We ran rev-vdW-DF2//r2SCAN+rVV10 on CH$_4$ on OH/H-terminated GaN(10$\bar{1}$0), one OH per top Ga and one H per top N (molecular adsorption, coverage 1.01 nm⁻²) (remark: not checked against measurements) and found that its adsorption energy, negative when adsorption is favourable is -0.15 eV.

We ran optB88-vdW//rev-vdW-DF2 on a Si$_2$H$_6$ adsorbate on Si-terminated TaSi$_2$(10$\bar{1}$2) bearing 15.7 F atoms nm⁻² (slab cell with a surface area of 1.53 nm²) (remark: the same calculation in rev-vdW-DF2 missed its lab check on clean surfaces; the surface itself rearranges; the layer rearranges into a lower form than its reference; it may split as it lands; the layer has a lower arrangement that the search missed; the search may have missed a lower arrangement of the layer; may include a further rebuilding of the surface) and found that its surface binding energy of the adsorbate, E$_b$ (negative if bound) is -0.54 eV.

When SiCl4 adsorbed on Ni-terminated δ-Ni2Si(100) (axes b < a < c) precovered with 22.9 Ni per nm² (slab cell with a surface area of 1.05 nm²) is calculated with RPBE//rev-vdW-DF2 (remark: the same calculation in rev-vdW-DF2 missed its lab check on clean surfaces), the surface binding energy of the adsorbate, E$_b$ (negative if bound) is 0.14 eV and the ΔE$_{ads}$ relative to the clean surface (positive = weaker adsorption) is 0.05 eV.

We ran RPBE//rev-vdW-DF2 on Si$_2$H$_6$ adsorbed on the Ru/Si-terminated (110) facet of RuSi with CsCl-type structure at an F precoverage of 12.3 per nm² (slab cell with a surface area of 0.97 nm²) (remark: the same calculation in rev-vdW-DF2 missed its lab check on clean surfaces; the surface itself rearranges; the layer rearranges into a lower form than its reference; an adsorbed state may be short-lived; it may split as it lands; the layer has a lower arrangement that the search missed; may include a further rebuilding of the surface) and found that its surface binding energy of the adsorbate, E$_b$ (negative if bound) is 0.20 eV.

We ran ωB97M-V//r2SCAN+rVV10 on OH adsorbate on Si(111) with a complete Si–F termination layer (molecular adsorption, coverage 0.87 nm⁻²) (remark: not checked against measurements; an idealized termination; a bond of the surface opens) and found that its adsorption energy, negative when adsorption is favourable is -2.48 eV.

When InMe3 adsorbed on hydroxylated MgO(111), with 13.1 bridging OH per nm² (coverage 1.09 per nm², intact) is calculated with RPBE-D3//r2SCAN+rVV10 (remark: not checked against measurements), the adsorption energy, negative when adsorption is favourable is -1.18 eV.

When atomic N adsorbed on bare GaSb(110) (coverage 0.63 per nm²) is calculated with r2SCAN+rVV10 (remark: this method missed its lab check; a bond of the surface opens), the adsorption energy, negative when adsorption is favourable is -3.39 eV and the adsorption energy relative to ½ N$_2$ is 1.40 eV.

When SiH3(NMe2) adsorbed on α-cristobalite SiO2(101) with 4.9 Si-H per nm² (molecular adsorption, coverage 0.61 nm⁻²) is calculated with RPBE-D3//r2SCAN+rVV10 (remark: not checked against measurements), the adsorption energy, negative when adsorption is favourable is -0.36 eV.